Calculated properties

MACE-MPA-0 (machine-learned potential) predicts that AgRh2Ti3 (space group P4/mmm, #123) (remark: without LO-TO splitting) has a top optical phonon of 258 cm⁻¹.
MACE-MPA-0 (machine-learned potential) predicts that Al4CuIr (space group R-3m, #166) (remark: without LO-TO splitting) has a top optical phonon of 305 cm⁻¹.
r²SCAN predicts that α-B (space group R-3m) (+2.4% biaxial strain in the (0001) plane, other dimensions held) (remark: without LO-TO splitting) has a top optical phonon of 1154 cm⁻¹.
MACE-MPA-0 (machine-learned potential) predicts that MgMn3Se3Te (space group P3m1) (remark: not the ground state; without LO-TO splitting) has a top optical phonon of 264 cm⁻¹.
r²SCAN predicts that InPd2Cu (space group Fm-3m) (remark: without LO-TO splitting) has a top optical phonon of 186 cm⁻¹.
EAM (force field) predicts that D03 AlCu3 (uniaxial ε_[001] = +2%, ε⊥ = 0) (remark: without LO-TO splitting) has a top optical phonon of 256 cm⁻¹.
PET-MAD-S 1.6 (machine-learned potential) gives Ta2TiN3 (space group P63/mmc) (remark: without LO-TO splitting) a top optical phonon of 548 cm⁻¹.
BEEF-vdW predicts that γ-gallium(II) selenide (space group R3m, #160) (remark: doubtful: the differences between the cells may be largely numerical noise or rounding; without LO-TO splitting) has a top optical phonon of 288 cm⁻¹. Measurements on GaSe (R3m) find a highest zone-centre phonon of 307.4 cm⁻¹ (γ, single crystal, 298 K, A1 mode, Raman scattering).
SevenNet-l3i5 (machine-learned potential) gives Lu3Ni2Rh (space group P4/mmm, #123) (remark: without LO-TO splitting) a top optical phonon of 140 cm⁻¹.
MACE-MPA-0 (machine-learned potential) predicts that BiInPd3Sn (space group R3, #146) (cell parameters taken from Au3InSnBi) (remark: without LO-TO splitting) has a top optical phonon of 112 cm⁻¹.
r²SCAN predicts that TaIrRhZn (space group I-4m2) (+1.5% uniaxial strain along [001]) (remark: without LO-TO splitting) has a top optical phonon of 203 cm⁻¹.
MEAM (force field) predicts that L11 CuPt (biaxially strained by +4.5% in the (11-20) plane) (remark: without LO-TO splitting) has a top optical phonon of 128 cm⁻¹.
r²SCAN predicts that V3Mo5 (space group P4/mmm) (-1.5% biaxial strain in the (001) plane, other dimensions held) (remark: without LO-TO splitting) has a top optical phonon of 317 cm⁻¹.
SevenNet-0 (machine-learned potential) gives Sc2HfTe4 (space group Cmmm) (+2% biaxial strain in the (001) plane, other dimensions held) (remark: without LO-TO splitting) a top optical phonon of 170 cm⁻¹.
LDA gives barium monoaluminate (space group P6322, #182) (remark: without LO-TO splitting) a top optical phonon of 991 cm⁻¹.
SevenNet-l3i5 (machine-learned potential) predicts that GaGeIr2Sr2 (space group P4mm, #99) (remark: doubtful: it relaxed to a cell whose proportions differ from the given one's by over 8%; without LO-TO splitting) has a top optical phonon of 226 cm⁻¹.
PBEsol predicts that Y6MoO12 (space group R-3) (+1.5% uniaxial strain along [11-20]) (remark: without LO-TO splitting) has a top optical phonon of 747 cm⁻¹.
r²SCAN predicts that FeNb10Re (space group I4/mmm, #139) (remark: without LO-TO splitting) has a top optical phonon of 245 cm⁻¹.
PET-OMat-S (machine-learned potential) gives cubic perovskite BaMoO3 (remark: without LO-TO splitting) a top optical phonon of 473 cm⁻¹.
PBEsol gives AlAsGaIn2P3 (space group Cm, #8) (cell parameters taken from In2GaAlP3Sb) (remark: without LO-TO splitting) a top optical phonon of 363 cm⁻¹.
PBEsol predicts that MgPt6Al (space group P4/mmm) (remark: without LO-TO splitting) has a top optical phonon of 298 cm⁻¹.
r²SCAN gives GaInTe (space group P3m1, #156) (+2% [0001] uniaxial strain) (remark: without LO-TO splitting) a top optical phonon of 136 cm⁻¹.
HSE06 predicts that LaScGa4 (space group P6/mmm) (remark: without LO-TO splitting) has a top optical phonon of 230 cm⁻¹.
PBEsol predicts that Al3Ca3CoCu2Sr3 (space group Cm, #8) (under 2 GPa pressure) (remark: without LO-TO splitting) has a top optical phonon of 321 cm⁻¹.